Computed values

At the transition-state theory on HSE06-D3(BJ)//r²SCAN+rVV10 level, the reaction C (second layer) + Si (top layer) → C (top layer) + Si (second layer) (direct exchange between the top two layers; the two bonded atoms swap places directly, with no adatom or vacancy to help) on clean Si(001)-2×1, strained by +1.5% in its plane (2.44 nm² cell) (remark: not checked against measurements; its electronic state is in doubt; the reference surface relaxed to a lower form; this method's largest rise lies between other states) shows a log₁₀ of the first-order rate constant for barrier crossing at 400 °C, in s⁻¹ of 1.4, a log₁₀ of the first-order rate constant for barrier crossing at 600 °C, in s⁻¹ of 4.1, a log₁₀ of the first-order rate constant for barrier crossing at 800 °C, in s⁻¹ of 5.8 and a log₁₀ of the first-order rate constant for barrier crossing at 1000 °C, in s⁻¹ of 7.0.

According to G0W0@ωB97X-D3(BJ)//ωB97X-D3(BJ), gaseous WCp (name: (cyclopentadienyl)tungsten) (remark: not checked against measurements; a ground state's spin is unsure; a structure keeps a stray imaginary mode) has an IE of occupied level 7, numbered from the top with degenerate levels merged of 10.1 eV, an IE of occupied level 8, numbered from the top with degenerate levels merged of 13.4 eV, an IE of occupied level 9, numbered from the top with degenerate levels merged of 13.5 eV, an IE of occupied level 10, numbered from the top with degenerate levels merged of 13.6 eV, an IE of occupied level 11, numbered from the top with degenerate levels merged of 13.8 eV and an IE of occupied level 12, numbered from the top with degenerate levels merged of 14.3 eV.

According to HISS, O-site N in A-La₂O₃ (μ_tot(q = +7) = 0 μB, μ_tot(q = +6) = 1 μB, q = +6 in a metastable atomic configuration) (remark: it has rearranged away from the named sites; one charge is never the lowest (negative U); an unsure charge correction; the host also self-traps holes; such barriers missed their lab check, and real ones can be far lower) has a Marcus-theory energy barrier to hole capture, initial charge +6 of 1.83 eV.

According to DFT (r2SCAN), Ta substituting for Zr in amorphous ZrB₂ (unweighted average over sites) (remark: not checked against measurements; a learned potential made the glass; some hops differ from the host atom's; sites were chosen for an easy hop of the host's atom) has a binding energy to a neighboring Zr vacancy (positive = attractive) of -0.08 eV and an activation energy of the vacancy hop relative to that of Zr itself (difference in barriers minus vacancy binding) of 0.97 eV.

At the HISS level, an As dangling bond (backed by one As, one Ga and one In) near the interface of Al2O3 on As-terminated In0.5Ga0.5As(001) (1.3 Å into the In0.5Ga0.5As from interface 1, the upper As-terminated (001) face of In0.5Ga0.5As against Al2O3, total charge -1, reaction: As-H + H in a bond of the channel → bare As + H2) (remark: one path at one site in one model; an end point may not be fully relaxed; may include a change elsewhere in the stack; the path dips below its start; the reactants have a lower arrangement; not checked against measurements) shows an E_a,fwd of 0.73 eV.

At the r²SCAN+rVV10//rev-vdW-DF2 level, the dissociation of adsorbed HCOOH into adsorbed HCO and adsorbed OH on Ru(10-15) bearing 1.2 1,3-cyclohexadiene molecules per nm² (1.69 nm² cell, chd: 1,3-cyclohexadiene) (remark: the same calculation in rev-vdW-DF2 missed its lab check on clean surfaces' barriers; any barrier to entering the layer is left out) shows a transition-state energy referenced to the vapour-phase reactant of -0.89 eV.

According to optB88-vdW//rev-vdW-DF2, the cleavage of CH₃N* into CH₃* and N* on the Al/Cu-terminated (101) surface of θ-phase CuAl₂ (remark: not checked against measurements; the surface itself rearranges) has a ΔE of reaction with adsorbates at infinite separation of -0.51 eV.

At the DFT (r2SCAN) level, Fe at an interstitial site in β-Si₃N₄ (lowest formation energy configuration for each q) (remark: not checked against measurements) shows an ε(1+/0) − E_v of 3.63 eV, a pressure coefficient of the (+1/0) transition level relative to the valence band maximum of -2 meV/GPa and a linear pressure coefficient of E_CBM − ε(+1/0) of 16 meV/GPa.

At the LAK on r²SCAN geometries level, a Ga atom (bonded to 4 O; 3.77 Å from the defect) at an O vacancy (charge +2; the missing O was bonded to 1 In, 1 Ga and 2 Zn; nearest metals Zn at 1.9 Å, Ga at 2.0 Å, Zn at 2.4 Å, In at 2.5 Å and Ga at 3.2 Å) in amorphous InGaZnO₄ (a-InGaZnO₄) (remark: such values missed their lab check; a learned potential made the glass) shows a quadrupole interaction constant C_Q of the ⁷¹Ga nucleus of -11.3 MHz.

According to DFT (r2SCAN), N diffusion along the Σ5 (001) twist grain boundary in bcc Mo (remark: this method missed its lab check) has a Q ∥ [310] (incl. any defect formation) of 1.77 eV, a Q ∥ [-130] (incl. any defect formation) of 1.77 eV, an activation energy difference relative to bulk diffusion, along the easiest direction of 0.98 eV and an activation energy in the easiest direction minus the bulk value, plus the segregation energy of -1.71 eV.

According to RPBE, Nb segregated to the coincidence interface between Ru(0001) and Ta-terminated TaN(0001) in the WC structure (areal solute density 1/1.01 nm⁻², commensurate 16:13 surface cells, θ = 13.9°, ε(TaN) = 2.2%, 2.2%) (remark: the same calculation in r2SCAN missed its lab check; an idealized interface, with no sites tried inside the TaN; the conductor would break within itself first) has a Rice-Wang strengthening energy per solute atom (positive = strengthening, negative = embrittling), solute remaining on the TaN surface of 1.28 eV.

According to DFT (PBEsol), Nb3 supported on trimethylsilylated α-cristobalite SiO₂(101) with OSiMe3 and OH surface densities of 2.4 and 2.4 nm⁻², respectively (lowest-energy geometry found, no chemical reaction with the support) (remark: the same calculation in r2SCAN+rVV10 missed its lab check; may include a change of the surface itself; an atom lies within the surface; rests on an intact structure that is metastable against reacting with the surface; the program warned about an electronic state; a cluster reacted with the surface in this method; the heaped form may be barely stable, or a saddle) has a per-atom atomization energy of the supported cluster, to free atoms and the bare surface of 4.03 eV.

At the r²SCAN-D4/SMD//B3LYP-D4 level, the aqueous oxidation of the Ge-H bond of GeH2(GeH3)-H (a cluster model of germanium) by peracetic acid with HF (one-step oxidation by 1 molar preassociated etchant with 3 added explicit waters) (remark: this method missed its lab check) shows a Gibbs energy change ΔG for forming the prereaction complex from the separated reactants at 25 °C of 25.8 kJ/mol, a free energy of activation relative to isolated reactants at 25 °C for germanium–oxygen and hydrogen–oxygen bond formation with germanium–hydrogen and oxygen–oxygen bond cleavage and transfer of 2 H of 69.5 kJ/mol and a product-complex free energy at 25 °C, referenced to the free reactants of -345.8 kJ/mol.

According to DFT (r2SCAN), Sb diffusion via vacancies in ScAl [Pm-3m] (on the Al sublattice, in a pair with one Al vacancy) has a Bader charge of Sb in the lowest-energy configuration of -1.86 e, a magnetic moment of the antimony atom in the minimum-energy configuration of 0 μ_B, a defect relaxation volume in the ground state of 4.5 Å^3, a shortest Sb-Sc distance in the lowest-energy state of 2.91 Å and a shortest Sb-Al distance in the lowest-energy state of 3.46 Å.

At the r²SCAN+rVV10 level, a parallel bilayer of WSi2N4 with its upper layer shifted 1/6 of the cell's long diagonal from AbBcBbA AbBcBbA stacking (under a vertical pressure of 8 GPa, sites lettered from the bottom, anions in capitals, AbBcBbA BcCaCcB is at 1/3) (remark: not checked against measurements) shows an energy (enthalpy) relative to AbBcBbA BcCaCcB stacking of 116.74 meV per unit cell, an interlayer spacing d (between the facing atomic planes) of 2.791 Å and an electrostatic potential difference (vacuum above minus vacuum below) of 97.0 mV.

According to hybrid DFT (HSE06), a defect pair of Mg-site B and Mg-site Ti in periclase (MgO) (charge +2, spin 1/2, about C1 symmetry, nucleus: Ti with 6 O at 1.97 to 2.15 Å, part of the defect and with the most spin) (remark: not checked against measurements) has a C_Q(⁴⁷Ti) of 39.7 MHz and an asymmetry of the EFG tensor of 0.16.

At the hybrid DFT (HSE06) level, a defect pair of Ga-site Al and Ga-site Fe in wurtzite GaN (overall spin moment 5 μB when the defect charge is 0, 4 μB when it is -1) (remark: such energies were too low in their lab check) shows a vertical optical ionization energy, electron to the conduction band, initial charge state -1 of 1.08 eV and a vertical emission energy for radiative hole capture at charge state -1 of 2.13 eV.

According to ωB97M-V/C-PCM//B3LYP-D4, the scission of the Si-N bond of Si(NH₂)₂(OH)-NHSiH₃ (a Si3N4 model cluster) by HF₂⁻ in aqueous solution (1 additional explicit water molecule(s), etchant 1 mol/L, associative pathway) (remark: this method missed its lab check; probably overstates the barrier, as another protonated group would leave first; with so few waters the barrier may be far off; ωB97M-V's Si-N barriers are far below those from measured etch rates) has a free energy of activation ΔG_act (25 °C, max. rise from reactants or any prior minimum) of 75.0 kJ/mol and a log10 k (Eyring, per bond, k in s⁻¹, 25 °C, 1 M etchant) of -0.3.

According to hybrid DFT (HSE06), carbon interstitial near the heterointerface of an amorphous Al₂O₃ film on amorphous InGaZn₄O₇ (0.1 Å into the amorphous Al2O3 from interface 2, bonded to 2 O + 1 Zn at charge +3, bonded to 1 Ga + 1 O + 1 Zn at charge 0) (remark: one site in one model; shallow levels aren't counted; includes a wider rearrangement of the stack; a charge that is stable in HSE06 wasn't tried in r2SCAN; the defect moves or rebonds away from this site) has an energetically favored charge state with the Fermi level at the top of the valence band of amorphous InGaZn₄O₇ of 3 e and a stable charge state with the Fermi level at the conduction band minimum of a-InGaZn₄O₇ of 2 e.

According to r²SCAN+rVV10 with HSE06 band edges, B at an interstitial site in ordered Ga₀.₅Al₀.₅Sb [P-4m2] (chemically ordered alloy, growth conditions giving the lowest formation energy, Δμ(B) = 0 eV with respect to elemental B) (remark: a lower state may be missing; not checked against measurements) has an energy of formation for net charge -1 with the electron chemical potential at the VBM of 4.54 eV.

According to transition-state theory on RPBE with r²SCAN+rVV10's prefactor, one adsorbed Rh atom on an Pt(111) substrate (remark: the same calculation in r2SCAN+rVV10 missed its lab check on barriers) has a Γ_hop per path in the easiest direction at 25 °C of 2.5e+08 s⁻¹, a Γ_hop per path in the easiest direction at 100 °C of 1.5e+09 s⁻¹, a Γ_hop per path in the easiest direction at 250 °C of 1.1e+10 s⁻¹ and a Γ_hop per path in the easiest direction at 400 °C of 3.5e+10 s⁻¹.

According to rev-vdW-DF2, SiH3 adsorbed on Si-terminated NbSi2(10-12) precovered with 3.9 N(CH3)2 per nm² (1.53 nm² cell) (remark: this method missed its lab check on clean surfaces) has a ΔE_form (ref. SiH₄(g) and H₂(g)) of -0.45 eV and a weakening of adsorption relative to the clean surface (positive if weaker) of 0.46 eV.

According to r²SCAN ΔSCF, an In atom (neighbours O at 2.08, 2.12, 2.14, 2.15 and 2.22 Å; nearest metal Zn at 3.27 Å; 2.44 Å from the defect) at an O vacancy (charge +2; the missing O was bonded to 3 In; nearest metals In at 2.4 Å, In at 2.5 Å, In at 3.0 Å, Zn at 3.1 Å and In at 3.2 Å) in amorphous In-Ga-Zn oxide (In:Ga:Zn = 3:1:1) (remark: not checked against measurements; a learned potential made the glass; without the cell's charged background, about 0.2 eV higher per unit of positive charge) has a ΔE_B(In 3d) with respect to the pristine-film In average of 0.34 eV.

At the HSE06 on r²SCAN geometries level, a Zn atom (bonded to 4 O; 3.62 Å from the defect) at interstitial H (charge +1; as a hydroxyl; nearest metals In at 2.6 Å, In at 2.7 Å, In at 3.0 Å, In at 3.1 Å and In at 3.1 Å) in amorphous In-Zn mixed oxide with a molar In-to-Zn ratio of 2:1 (remark: such values missed their lab check; a learned potential made the glass; includes a lasting rearrangement of the glass) shows a ⁶⁷Zn C_Q of 34.8 MHz.

At the ωB97M-V//ωB97X-D3(BJ) level, the gas-phase dissociative electron attachment e⁻ + Y(allyl)3 → Y(allyl)2⁻ + allyl (remark: not checked against measurements; a ground state's spin is unsure) shows a thermochemical threshold E_th(0 K) of 2.61 eV.

According to LC-ωPBE-D3(BJ)/SMD//B3LYP-D4, the aqueous cleavage of the Si-N bond of Si(OPO(OH)2)(OH)2-NHSiH3 (a cluster model of nitride in phosphoric acid) by water (helped by NH3) (3 further explicit waters, etchant at 1 mol/L, associative path) (remark: this method missed its lab check; the change with temperature is unreliable; ωB97M-V's Si-N barriers are far below those from measured etch rates) has a log10 k (Eyring, per bond, k in s⁻¹, 80 °C, 1 M etchant) of 5.2.

According to PBEsol on r²SCAN+rVV10 geometries, a zero-bias MIM junction of FE Hf₀.₅Zr₀.₅O₂(001) (Pca2_1) with Mo(110) on both sides (8 cation planes thick, ordered alloy, bcc Mo strained to fit the film, abrupt single-domain model, polarization counted from cubic fluorite, with Y in place of all the outermost cations and 1/2 O removed for each outermost cation at its top interface, at the bottom electrode) (remark: the same calculation in r2SCAN+rVV10 missed its lab check; includes any change in the interface's bonding) has a change in electron Schottky barrier height on polarization reversal (P away from minus toward the electrode) of 0.07 eV.

According to DFT (PBEsol), Co at an interstitial site in 2H-AlN (q = +1, 2 unpaired spins) has a smallest eigenvalue of the on-site force-constant matrix of Co of 8.3 eV/Å², a middle eigenvalue of the on-site force-constant matrix of Co of 19.1 eV/Å² and an on-site force constant of Co along the stiffest direction of 19.1 eV/Å².

At the HSE06 (relaxed in HSE06) level, an O vacancy holding one H in amorphous In-La oxide (In:La = 5:1) (average over sites, Fermi energy at the conduction band bottom, with respect to ½O₂ and ½H₂) (remark: a learned potential made the glass; not checked against measurements; some of its traps are shallow in r2SCAN, and may ionise in a larger cell) shows an E_f (q = -1) of 4.49 eV.

At the r²SCAN+rVV10 on rev-vdW-DF2 geometries level, an ordered monolayer of the carboxylic acid C7HF5O2 (R-COOH → RCOO* + ½ H2, R = pentafluorophenyl) on clean Au(111) (remark: this kind of calculation missed its lab check; without the herringbone reconstruction) shows a packing density with the lowest energy per molecule among 2.75, 3.43 and 3.92 of 3.92 molecules/nm².

According to r²SCAN molecular dynamics, the recoil ejection of OH from the surface of initially bare amorphous HfO2, then modified (added HF: 2.5 per nm²) (kick along the outward normal to the group OH as a whole, which has 3 O-Hf bonds to the surface and whose O lies 1.76 Å below the highest atom, 1.19 nm² cell at 0 K, one trajectory after a recoil of 8.592 eV) (remark: a learned potential made the glass) has an OH height at 5.58 fs relative to its initial position of 0.54 Å, an OH height at 11.76 fs relative to its initial position of 1.06 Å, an OH height at 19.24 fs relative to its initial position of 1.58 Å, an OH height at 27.98 fs relative to its initial position of 2.08 Å, an OH height at 36.98 fs relative to its initial position of 2.50 Å and an OH height at 48.85 fs relative to its initial position of 3.00 Å.

At the hybrid DFT (HSE06) level, a defect pair of O-site N and O-site N in monoclinic ZrO₂ (charge +1, spin 1/2, on the O site with 3 Zr at a mean 2.09 Å and the O site with 3 Zr at a mean 2.09 Å, about C1 symmetry, nucleus: Zr with 6 O at 2.04 to 2.30 Å and 1 N at 2.22 Å, 3.07 Å from the atom with the most spin) (remark: the isotropic part is numerically unsure by about 3 MHz; the isotropic part lacks core polarization) shows a ⁹¹Zr Fermi contact term A_iso of -56.1 MHz.